Calculated properties

the gas-phase oxidative addition Rh(EtCp) + CH3OH → RhH(CH3O)(EtCp)
functional: PBE0-D3(BJ)//ωB97X-D3(BJ)
remark: the same calculation in ωB97M-V missed its lab check on transition metals' reaction enthalpies
ΔH$_{rxn}$ at 298 K: -113.4 kJ/mol

metathesis reaction NiHCl + AlH$_{3}$ → NiH$_{2}$ + AlH$_{2}$Cl in the gas phase
functional: ωB97M-V//ωB97X-D3(BJ)
remark: not checked against measurements; a ground state's spin is unsure
ΔH$_{rxn}$ at 298 K: -15.9 kJ/mol
Gibbs free energy of the products relative to the reactants at 100 °C and 1 bar: -16.4 kJ/mol
Gibbs free energy of the products relative to the reactants at 200 °C and 1 bar: -16.6 kJ/mol
Gibbs free energy of the products relative to the reactants at 300 °C and 1 bar: -16.7 kJ/mol
Gibbs free energy of the products relative to the reactants at 400 °C and 1 bar: -16.9 kJ/mol

gas-phase protolysis RhCp(CO)2 + CH3C(O)OH → Rh(CH3C(O)O)(CO)2 + CpH
functional: PW6B95-D3(BJ)//ωB97X-D3(BJ)
remark: the same calculation in ωB97M-V missed its lab check on transition metals' reaction enthalpies
ΔH$_{rxn}$ at 298 K: 63.3 kJ/mol

the gas-phase protolysis NbCp(CO)4 + HI → NbI(CO)4 + CpH
functional: ωB97M-V//ωB97X-D3(BJ)
remark: this method missed its lab check on transition metals' reaction enthalpies
ΔH$_{rxn}$ at 298 K: 104.6 kJ/mol
Gibbs free energy of the products relative to the reactants at 100 °C and 1 bar: 95.0 kJ/mol
Gibbs free energy of the products relative to the reactants at 200 °C and 1 bar: 92.5 kJ/mol
Gibbs free energy of the products relative to the reactants at 300 °C and 1 bar: 90.0 kJ/mol
Gibbs free energy of the products relative to the reactants at 400 °C and 1 bar: 87.7 kJ/mol

gas-phase abstraction Co(Me-amd)2 + H → Co(CH3NC(CH2)NCH3)(Me-amd) + H2, Me-amd: N,N'-dimethylacetamidinate
functional: PW6B95-D3(BJ)//ωB97X-D3(BJ)
remark: the same calculation in ωB97M-V missed its lab check on transition metals' reaction enthalpies; a ground state's spin is unsure
ΔH$_{rxn}$ at 298 K: -26.9 kJ/mol

gas-phase ligand exchange Ni(acac)2 + AlI3 → Ni(acac)I + Al(acac)I2, acac: acetylacetonate
functional: PW6B95-D3(BJ)//ωB97X-D3(BJ)
remark: not checked against measurements; a ground state's spin is unsure
ΔH$_{rxn}$ at 298 K: -127.0 kJ/mol

the gas-phase abstraction MoO2Cl2 + GeH3 → MoO2Cl + GeH3Cl
functional: PW6B95-D3(BJ)//ωB97X-D3(BJ)
remark: the same calculation in ωB97M-V missed its lab check on transition metals' reaction enthalpies
ΔH$_{rxn}$ at 298 K: 0.7 kJ/mol

reaction CrO$_{2}$Cl$_{2}$(g) + Si$_{2}$Cl$_{6}$(g) → CrO$_{2}$(SiCl$_{3}$)Cl(g) + SiCl$_{4}$(g)
functional: PW6B95-D3(BJ)//ωB97X-D3(BJ)
remark: not checked against measurements; a species has a lower, rearranged form
ΔH$_{rxn}$ at 298 K: -42.6 kJ/mol

the gas-phase ligand exchange BBr(CH2CH3)2 + Zn(C2H5)2 → B(CH2CH3)3 + Zn(C2H5)Br
functional: r²SCAN-D4//ωB97X-D3(BJ)
remark: not checked against measurements
ΔH$_{rxn}$ at 298 K: -94.0 kJ/mol

gas-phase formation of SiI$_{3}$CH$_{3}$ and CH$_{4}$ from SiI$_{2}$(CH$_{3}$)$_{2}$ and HI by protonolysis
functional: CCSD(T)//ωB97X-D3(BJ)
ΔH$_{rxn}$ at 298 K: -68.6 kJ/mol

gas-phase formation of MoBrCl$_{3}$ and HCl from MoCl$_{4}$ and HBr by protonolysis
functional: CCSD(T)//ωB97X-D3(BJ)
remark: the same calculation in ωB97M-V missed its lab check on transition metals' reaction enthalpies
ΔH$_{rxn}$ at 298 K: -10.5 kJ/mol

the gas-phase protolysis Ni(EtCp)2 + HCOOH → Ni(EtCp)(HCOO) + EtCpH, EtCpH: 1-ethylcyclopentadiene
functional: r²SCAN-D4//ωB97X-D3(BJ)
remark: the same calculation in ωB97M-V missed its lab check on transition metals' reaction enthalpies
ΔH$_{rxn}$ at 298 K: 38.8 kJ/mol

gas-phase protolysis MoH2(EtCp)2 + HCOOH → MoH2(EtCp)(HCOO) + EtCpH, EtCpH: 1-ethylcyclopentadiene
functional: PBE0-D3(BJ)//ωB97X-D3(BJ)
remark: the same calculation in ωB97M-V missed its lab check on transition metals' reaction enthalpies
ΔH$_{rxn}$ at 298 K: 157.4 kJ/mol

gas-phase formation of Mo(PH$_{2}$)Cl$_{3}$ and HCl from MoCl$_{4}$ and PH$_{3}$ by protonolysis
functional: CCSD(T)//ωB97X-D3(BJ)
remark: the same calculation in ωB97M-V missed its lab check on transition metals' reaction enthalpies
ΔH$_{rxn}$ at 298 K: 58.2 kJ/mol

gas-phase reaction of MoO2I2 with (CH3)2NNH2 giving MoO2(CH3N(CH3)NH)I and HI
functional: CCSD(T)//ωB97X-D3(BJ)
remark: the same calculation in ωB97M-V missed its lab check on transition metals' reaction enthalpies
ΔH$_{rxn}$ at 298 K: -8.8 kJ/mol

gas-phase formation of AlH$_{2}$Cl and HCl from AlHCl$_{2}$ and H$_{2}$ by protonolysis
functional: r²SCAN-D4//ωB97X-D3(BJ)
ΔH$_{rxn}$ at 298 K: 153.1 kJ/mol

gas-phase reaction of Sb(N(CH$_{3}$)$_{2}$)3 with NH$_{2}$ to form Sb(CH$_{3}$NCH$_{2}$)(N(CH$_{3}$)$_{2}$)2 and NH$_{3}$
functional: r²SCAN-D4//ωB97X-D3(BJ)
ΔH$_{rxn}$ at 298 K: -71.7 kJ/mol

the gas-phase protolysis ScBr3 + H2O2 → Sc(OOH)Br2 + HBr
functional: r²SCAN-D4//ωB97X-D3(BJ)
remark: the same calculation in ωB97M-V missed its lab check on transition metals' reaction enthalpies
ΔH$_{rxn}$ at 298 K: -23.0 kJ/mol

gas-phase formation of MoCl$_{2}$I$_{2}$ and HCl from MoCl$_{3}$I and HI by protonolysis
functional: PW6B95-D3(BJ)//ωB97X-D3(BJ)
remark: the same calculation in ωB97M-V missed its lab check on transition metals' reaction enthalpies
ΔH$_{rxn}$ at 298 K: -10.7 kJ/mol

the gas-phase ligand exchange Sc(CH3)2Cl + Al(CH3)3 → Sc(CH3)3 + Al(CH3)2Cl
functional: r²SCAN-D4//ωB97X-D3(BJ)
remark: not checked against measurements
ΔH$_{rxn}$ at 298 K: 67.6 kJ/mol

the gas-phase oxygen transfer RhH(CO)3 + N2O → RhH(O)(CO)3 + N2
functional: PW6B95-D3(BJ)//ωB97X-D3(BJ)
remark: the same calculation in ωB97M-V missed its lab check on transition metals' reaction enthalpies; a species has a lower, rearranged form
ΔH$_{rxn}$ at 298 K: 21.9 kJ/mol

metathesis reaction ScCl$_{3}$ + In(CH$_{3}$)$_{3}$ → Sc(CH$_{3}$)Cl$_{2}$ + In(CH$_{3}$)$_{2}$Cl in the gas phase
functional: r²SCAN-D4//ωB97X-D3(BJ)
remark: not checked against measurements
ΔH$_{rxn}$ at 298 K: 53.5 kJ/mol

gas-phase formation of RuClF4 and TiCl3F from RuF5 and TiCl4 via ligand exchange
functional: CCSD(T)//ωB97X-D3(BJ)
remark: not checked against measurements
ΔH$_{rxn}$ at 298 K: -86.5 kJ/mol

gas-phase reaction HfCp2Cl2 + Si(NH2)4 → Hf(NH2)CpCl2 + Si(NH2)3(cyclo[CHCHCHCHCH]), second reactant: a molecular model of an amino group; surface modeled: silicon nitride
functional: r²SCAN-D4//ωB97X-D3(BJ)
remark: not checked against measurements
ΔH$_{rxn}$ at 298 K: 107.1 kJ/mol